DFT results

compound	space group	functional	remark	result
Li₄IrO₄	Pmmm	HSE06 hybrid DFT	-	largest atomic moment 1.07 μB; magnetisation 0.00 T; lead of parallel spins over the best other order -347 meV per magnetic atom
Fe(CN)2	P-31m	DFT-LDA	the magnetic order is undecided	magnetic moment 0.0 μB/atom
LiMnCl3	R3c	HSE06 hybrid DFT	-	narrowing of the HSE06 gap on aligning the spins 0.68 eV; HSE06 gap with parallel spins 4.89 eV
KNaGe₂H₆	Cm	r2SCAN meta-GGA	-	volume 16 Å³/atom
Lu₂(SO₄)₃	C2	r2SCAN+rVV10	-	magnetic moment 0.0 μB/atom
Mg(OH)₂	Pmc2₁	r2SCAN+rVV10	-	calculated least direct gap 4.73 eV
NaMnB2O5	P-1	r2SCAN+U	-	density 3.17 g/cm³; energy above competing phases 62 meV/atom
β-PdCl₂	-	HSE06 hybrid DFT	-	calculated band gap 2.5 eV